DFT results

rev-vdW-DF2//r2SCAN+rVV10 run on initially bare Pt(111), after adsorbing 7.5 H per nm², reaction H(g) → H(surface), 0.80 nm² cell (remark: r2SCAN+rVV10 missed its lab check; r2SCAN+rVV10's magnetism here may be an artefact) finished: mean reaction energy (from zero up to this coverage) = -2.87 eV
r2SCAN+rVV10 run on organosilicate glass (SiCOH) with CH2 as a quarter of its bridges (modelled as Si32C16O48H32), reaction Si-C + HCl → Si-Cl + H-C of one molecule with one Si-C bond, at one 1.9 Å bond picked for a low product, with the attacked Si bonded to 1 O and 3 C, and the leaving C to 2 H and 2 Si at angles of 108°, 109° and 117° to the bond (remark: this method missed its lab check on reaction energies; the glass is a bond-switching model) finished: free energy of reaction (each gas at 1 bar, 25 °C) = -0.52 eV, free energy of reaction (each gas at 1 bar, 400 °C) = 0.02 eV, free energy of reaction (each gas at 1 bar, 900 °C) = 0.71 eV
r2SCAN+rVV10 run on initially bare Ni(111), after adsorbing 9.6 S per nm², 0.62 nm² cell (remark: a rebuilt layer, which a real surface needn't reach; from a provisional projection; its electronic state is in doubt) finished: mean ICOHP of the intact back bonds to Ni before the modification (surface Ni bonded to 1 S of the added atoms) = -1.03 eV, mean ICOHP of the intact back bonds to Ni after the modification (surface Ni bonded to 1 S of the added atoms) = -0.98 eV
HSE06 run on cuprite (Cu₂O), H–H complex (Hᵢ–Hᵢ), lowest formation energy configuration for each q (remark: not checked against measurements) finished: transition level above valence band (+1/0) = 0.28 eV, pressure coefficient of the transition level's height above the valence band (+1/0) = -5 meV/GPa, pressure coefficient of the transition level's depth below the conduction band (+1/0) = 29 meV/GPa
r2SCAN run on zircon-type HfSiO₄, vacancy–F complex (VHf–FO), charge -3, Cs symmetry, local vibrational mode: the only one, mainly a stretch of Si-F, in a phonon gap (remark: its lab check passed, but had no case like this) finished: isotope shift of the harmonic wavenumber (³⁰Si in place of ²⁸Si at a Si 1.62 Å from the defect's F) = -9.7 cm-1
RPBE//r2SCAN+rVV10 run on initially bare HfO₂(1̄11) (monoclinic phase) + 6.9 HCl/nm² adsorbed, removal of one surface atom as HfCl4(g), surface unit cell of 1.31 nm² (remark: not checked against measurements; a rebuilt layer, which a real surface needn't reach; an upper bound) finished: removal energy (at the easiest site found, with any ligands taken from the surface) = 0.67 eV
LAK + Landauer transport run on Σ3 (110)/(114)[1-10] asymmetric tilt grain boundary in fluorite CoSi2 (remark: the same calculation in r2SCAN missed its lab check on pure metals' clean boundaries; a lower structure may exist) finished: specific resistance = 1.78 fΩ m², mean electron reflection probability (incident from the (110) grain) = 58.5 %, mean electron reflection probability (incident from the (114) grain) = 58.4 %, Landauer conductance per area = 0.3291 ×10¹⁵ S/m²
HSE06 run on O interstitial at the a-SiO₂/a-InGaZnO₄ interface, structural model 2, defect bonded to 2 In and 1 Zn at q = +2 and to 2 In and 1 Zn at q = -2, located in amorphous InGaZnO₄ 1.1 Å from interface 2 (remark: one site in one model; the glass itself may hold the carrier; the defect moves or rebonds away from this site; this method missed its lab check; includes rebonding) finished: vertical level above valence band of amorphous InGaZnO4 (charge +2 to +1) = 1.85 eV, relaxation energy after the vertical transition (charge +2 to +1) = 1.42 eV, mass-weighted displacement ΔQ between the charge states (+2/+1) = 5.1 amu^½ Å
r2SCAN+rVV10 run on wurtzite GaN co-doped with Mg (33.3% of cation sites) and Nb (16.7% of cation sites), fully relaxed, single Ga₂₄Mg₁₆Nb₈N₄₈ SQS, single domain (remark: not checked against measurements) finished: elastic constant C11 = 259 GPa, elastic constant C12 = 121 GPa, elastic constant C13 = 100 GPa, elastic constant C33 = 200 GPa, elastic constant C44 = 73 GPa
PBEsol on r2SCAN geometries run on CoAl (Pm3̄m, #221), slip on (110) with slip vector [001], εzz = −3% (z ∥ plane normal), enthalpy at the corresponding fixed σzz (remark: not checked against measurements) finished: unstable stacking fault energy (relaxed only along the normal) = 2417 mJ/m²
rev-vdW-DF2 run on ring-closed C(CH₂CH₃)(SiI₃)CHCHCHCH adsorbed on the silicon-terminated (111) face of NiSi₂ (remark: this method missed its lab check on binding energies) finished: harmonic free energy of adsorption at 10 Pa (200 °C) = 0.50 eV, harmonic free energy of adsorption at 10 Pa (300 °C) = 0.83 eV, harmonic free energy of adsorption at 10 Pa (400 °C) = 1.15 eV
HSE06 ΔSCF on r2SCAN+rVV10 geometries run on SiO₂(101) (α-cristobalite, single SiOH: 4.9 nm⁻²), surface O atom (bonded to H and Si, and to Zr of the adsorbate; 0.2 Å above the adsorbate-free surface's top heavy atom) beside intact adsorbed ZrBr4, areal coverage of 0.61 per square nanometer (remark: its lab check passed, but had no case like this) finished: core-level O 1s binding energy (from the vacuum level of the adsorbate-free surface, calibrated to one measured line) = 539.84 eV, core-level O 1s binding-energy shift (relative to the substrate's own line) = 1.89 eV